DFT results

r2SCAN meta-GGA predicts that LaYRhPd (space group F-43m) has a states at the Fermi level of 0.51 per eV per atom.

r2SCAN meta-GGA gives Ca5LaIn4 (space group P4/mmm) a states at the Fermi level of 0.68 per eV per atom.

r2SCAN meta-GGA gives La2Ir4Ge3As (space group P-4m2) a states at the Fermi level of 0.36 per eV per atom.

r2SCAN meta-GGA gives Sc2ZrRu3Ge3 (space group Amm2) a states at the Fermi level of 0.38 per eV per atom.

r2SCAN meta-GGA gives Ag5Cl2F5 (space group P-1) a states at the Fermi level of 0.17 per eV per atom.

r2SCAN meta-GGA predicts that Ag4GaSn (space group Imma) has a states at the Fermi level of 0.29 per eV per atom.

r2SCAN meta-GGA predicts that Y2FePdC (space group P4/mmm) has a states at the Fermi level of 0.58 per eV per atom.

r2SCAN meta-GGA gives ScTiIn (space group Cmcm) a states at the Fermi level of 0.53 per eV per atom.

r2SCAN+rVV10 gives NaAg5Cl8 (space group I-4) a states at the Fermi level of 0.72 per eV per atom.

r2SCAN meta-GGA gives YPd4Sn12 (space group Im-3) a states at the Fermi level of 0.44 per eV per atom.

r2SCAN meta-GGA gives CaRhSb (space group Pnma) a states at the Fermi level of 0.57 per eV per atom.

r2SCAN+rVV10 predicts that YCI (space group C2/m) has a states at the Fermi level of 0.33 per eV per atom.

r2SCAN meta-GGA predicts that SrRh (space group Cmcm) has a states at the Fermi level of 0.57 per eV per atom.

r2SCAN meta-GGA predicts that Ca2Y (space group Cmcm) has a states at the Fermi level of 0.99 per eV per atom.

r2SCAN meta-GGA gives BaRh3Ge6 (space group Cmcm) a states at the Fermi level of 0.34 per eV per atom.

r2SCAN meta-GGA gives YMn2GeN (space group Cmcm) a states at the Fermi level of 0.39 per eV per atom.

r2SCAN meta-GGA gives CaYMg2Au4 (space group P4/mmm) a states at the Fermi level of 0.52 per eV per atom.

r2SCAN meta-GGA gives CaAu7In2Si2 (space group C2/m) a states at the Fermi level of 0.35 per eV per atom.

r2SCAN meta-GGA gives Y5In3 (space group I4/mcm) a states at the Fermi level of 0.53 per eV per atom.

r2SCAN meta-GGA gives Sc3Te (space group Pnma) a states at the Fermi level of 0.39 per eV per atom.

r2SCAN meta-GGA gives Sc2Ru5AlB2 (space group P4/mbm) a states at the Fermi level of 0.78 per eV per atom.

r2SCAN meta-GGA predicts that body-centered cubic Au has a states at the Fermi level of 0.27 per eV per atom.

r2SCAN meta-GGA gives Sc3Cu4Ga2 (space group P-3m1) a states at the Fermi level of 0.33 per eV per atom.

r2SCAN meta-GGA gives Sc4Pd3Pt (space group R-3m) a states at the Fermi level of 0.60 per eV per atom.

r2SCAN+U predicts that BaSr7MnFe7O24 (space group R3m) has a states at the Fermi level of 0.14 per eV per atom.

r2SCAN meta-GGA gives HfTi3 (space group Pmmn) a states at the Fermi level of 0.84 per eV per atom.

r2SCAN meta-GGA predicts that Mg2Ru2Si (space group P4/mbm) has a states at the Fermi level of 0.57 per eV per atom.

r2SCAN meta-GGA predicts that BaPdAl4 (space group Pmma) has a states at the Fermi level of 0.26 per eV per atom.

r2SCAN meta-GGA gives GdPt3 (space group Pm-3m) a states at the Fermi level of 0.69 per eV per atom.

r2SCAN meta-GGA predicts that Pd4Au5Zn2 (space group P2/m) has a states at the Fermi level of 0.27 per eV per atom.

r2SCAN meta-GGA predicts that Sr2Ni4GeSi (space group P-3m1) has a states at the Fermi level of 0.54 per eV per atom.

r2SCAN meta-GGA predicts that HgO (space group I4/mmm) has a states at the Fermi level of 0.22 per eV per atom.